First-principles data

* freestanding 1T-PtS2 monolayer with one H adatom: rev-vdW-DF2 (remark: such values missed their lab check) transition level ε(+/0) measured from the VBM 0.83 eV, transition level ε(+/0) measured down from the CBM 0.93 eV, (+1/0) charge transition level relative to the vacuum level -5.73 eV, transition level ε(0/-) measured from the VBM 1.55 eV, transition level ε(0/-) measured down from the CBM 0.21 eV, (0/-1) charge transition level relative to the vacuum level -5.01 eV
* amorphous indium gallium zinc oxide with an atomic ratio of In:Ga:Zn = 5:1:3, In atom (bonded to 6 O at 2.07 to 2.37 Å), defect-free, melt-quenched sample 4: LAK on r2SCAN geometries (remark: such values missed their lab check, which had only other elements; a learned potential made the glass) ¹¹⁵In quadrupolar coupling constant C_Q 257 MHz
* O3-adsorbed hydroxylated wurtzite ZnO(0001) slab with 5.6 bridging OH/nm², non-dissociative adsorption, θ = 0.92 nm⁻²: rev-vdW-DF2//r2SCAN+rVV10 (remark: not checked against measurements; the gap nearly closes, so it's sensitive to the cell and method; the slab has an unscreened polarization field; a bond of the surface opens) E_ads (negative for stable adsorption) -1.18 eV
* clean Co(0001), tetrakis(dimethylamido)hafnium adsorbed on a full inhibitor layer of ethanol (bound by EtOH → C2H5O* + ½ H2; 5.4 per nm²), 1.47 nm² periodic slab model: transition-state theory on optB88-vdW//r2SCAN+rVV10 (remark: not checked against measurements; with estimated vibrations) log10 of the molecular desorption rate constant in s⁻¹ at 150 °C 10.2, log10 of the molecular desorption rate constant in s⁻¹ at 250 °C 11.9, log10 of the molecular desorption rate constant in s⁻¹ at 350 °C 13.1
* the reaction HfNCl2* + H* → HfNCl* + HCl* on Hf/N-terminated HfN(100): optB88-vdW//rev-vdW-DF2 (remark: the same calculation in rev-vdW-DF2 missed its lab check; the program warned about an electronic state; freeing the products takes more than this barrier; a much lower path may exist; only an estimate, as no saddle converged; a reactant or product has no intact minimum) transition-state energy relative to the separately adsorbed reactants 3.18 eV
* reaction Ni(tmeda)Cl2(g) + 8 SiH2Cl2(g) → NiSi2(s) + tmeda(g) + 6 SiHCl3(g) + 5 H2(g), tmeda: tetramethylethylenediamine: r2SCAN+rVV10//rev-vdW-DF2 (remark: this method missed its lab check, putting depositions too far uphill) ΔE_rxn (electronic) -1.93 eV, ΔG_rxn (200 °C, each gas at 1 bar) -3.59 eV, ΔG_rxn (300 °C, each gas at 1 bar) -3.87 eV, ΔG_rxn (400 °C, each gas at 1 bar) -4.16 eV
* gaseous Sn(SH)2⁻, doublet, anion of: bis(sulfanyl)tin: ωB97X-D3(BJ) distance from central Sn to ligand S 2.529 angstrom, bond angle ∠(S–Sn–S) 94 degrees
* Ir(211) with adsorbed SiH3OC(CF3)(CHC(CF3)(O)): detailed balance with unit sticking on rev-vdW-DF2 (remark: this method missed its lab check on binding energies; some starts fell apart, so it may be short-lived) log10 of the thermal desorption rate constant k_des in s⁻¹ at 200 °C -8.4, log10 of the thermal desorption rate constant k_des in s⁻¹ at 300 °C -3.6, log10 of the thermal desorption rate constant k_des in s⁻¹ at 400 °C -0.2